DFT results

SevenNet-l3i5 (machine-learned potential) predicts that Pd8B3C in P422 has a ΔE$_f$ of 0.12 eV per atom.
r2SCAN+D3(BJ) gives H in No. 194 (at 2 GPa) (remark: doubtful: two programs disagree under rVV10) a volume per atom of 7.6 Å^3/atom.